First-principles data

Y2C2IBr, two-dimensional structure; PET-OMAD-S (machine-learned potential); ΔE_mix vs. isostructural 2D YCBr and 2D YCI: 0.793 meV atom⁻¹